RPBE predicts that Co substituted for Ti at the (113) twin boundary in TiSi2 (C54 structure) (1.4 solute atoms per nm², with a the shortest axis and c the longest) (remark: not checked against measurements) has a segregation energy from the same sort of site in bulk TiSi2 (negative if bound) (most stable site) of -1.60 eV.